Computed values

With r2SCAN meta-GGA, we obtain for an extra Pt atom in OSG (SiCOH) in which one quarter of the bridges are CH2 (charge state +2, averaged over the lowest-energy site in each cell) (remark: this method missed its lab check; the glass is a bond-switching model) a nearest-neighbor distance of Pt of 1.96 Å.